GGA-PBEsol predicts that TaMgCaN<sub>3</sub> (No. 11) (remark: doubtful) has a mean high-frequency relative permittivity of 8.830 and a polarization-averaged long-wavelength refractive index of 2.972.

GGA-PBEsol predicts that Zn<sub>3</sub>BeTe<sub>2</sub>S<sub>2</sub> (No. 35) (remark: doubtful) has a mean high-frequency relative permittivity of 7.450 and a polarization-averaged long-wavelength refractive index of 2.729.

GGA-PBEsol predicts that Sr<sub>5</sub>BaN<sub>3</sub>H<sub>3</sub> (No. 157) has a mean high-frequency relative permittivity of 6.550 and a polarization-averaged long-wavelength refractive index of 2.559.

N12 gives Hf<sub>2</sub>La<sub>2</sub>O<sub>5</sub>Se<sub>2</sub> (No. 139) a mean high-frequency relative permittivity of 5.731 and a polarization-averaged long-wavelength refractive index of 2.394.

GGA-PBEsol predicts that VLiSe<sub>2</sub> (No. 160) (remark: doubtful) has a mean high-frequency relative permittivity of 16.68 and a polarization-averaged long-wavelength refractive index of 4.084.

SOGGA predicts that SrTiF6 (R-3m) has a mean high-frequency relative permittivity of 2.624, a polarization-averaged long-wavelength refractive index of 1.620 and a birefringence (n<sub>e</sub> − n<sub>o</sub>) of 0.045.

GGA-PBEsol predicts that Zr2TiSiO8 (Pm) has a mean high-frequency relative permittivity of 4.837 and a polarization-averaged long-wavelength refractive index of 2.199.

GGA-PBEsol gives TaAu<sub>3</sub>SeS<sub>3</sub> (No. 160) (remark: doubtful) a mean high-frequency relative permittivity of 7.749 and a polarization-averaged long-wavelength refractive index of 2.784.

r²SCAN+D3(BJ) predicts that Ge<sub>3</sub>Si<sub>3</sub>N<sub>8</sub> (No. 9) has a mean high-frequency relative permittivity of 4.369 and a polarization-averaged long-wavelength refractive index of 2.090.

GGA-PBEsol gives Li10CuAgO8 (C2/m) (remark: doubtful) a mean high-frequency relative permittivity of 4.605 and a polarization-averaged long-wavelength refractive index of 2.146.

GGA-PBEsol predicts that AlGa<sub>2</sub>In<sub>2</sub>N<sub>5</sub> (No. 5) (remark: doubtful) has a mean high-frequency relative permittivity of 6.771 and a polarization-averaged long-wavelength refractive index of 2.602.

r²SCAN gives SnSiN<sub>2</sub> (No. 46) a mean high-frequency relative permittivity of 8.925 and a polarization-averaged long-wavelength refractive index of 2.987.

GGA-PBEsol gives niningerite (magnesium sulfide) a mean high-frequency relative permittivity of 5.479, a polarization-averaged long-wavelength refractive index of 2.341 and a birefringence (n<sub>e</sub> − n<sub>o</sub>) of 0.000. Experiment gives MgS (Fm-3m) an electronic permittivity of 5.11 (rock-salt) and a refractive index of 2.271 (at 589 nm, 298 K).

AK13 predicts that Li<sub>2</sub>SiTeSe<sub>2</sub> (No. 36) has a mean high-frequency relative permittivity of 4.572 and a polarization-averaged long-wavelength refractive index of 2.138.

GGA-PBEsol predicts that Mg<sub>4</sub>SeO<sub>3</sub> (No. 221) has a mean high-frequency relative permittivity of 4.199, a strong optical absorption onset E<sub>onset</sub> at 10 μm⁻¹ of 4.335 eV, a reflectivity at 589 nm of 13.79 %, a refractive index at 589 nm of 2.182, an optical extinction coefficient at a wavelength of 589 nm of 0.000 and a refractive index at 193 nm of 2.417.

GGA-PBEsol predicts that KNa7O4 (P3m1) (remark: doubtful) has a mean high-frequency relative permittivity of 4.160 and a polarization-averaged long-wavelength refractive index of 2.040.